We ran r2SCAN + spin-orbit coupling on YCuSnSeS2 [Cmcm] (remark: The undoped crystal's own electrons and holes change the coefficient by 10 μV/K or more up to 10¹⁸ per cm³ at 900 K, and the second set's often at heavier doping and lower temperature too. Those values hang on the gap, and on giving electrons and holes the same relaxation time. r2SCAN usually makes a gap too narrow. HSE06 gives these bands a gap of 1.69 eV) and found that its intrinsic carrier concentration at 600 K is 2.1e+15 cm⁻³ and its intrinsic carrier concentration at 900 K is 1.9e+17 cm⁻³.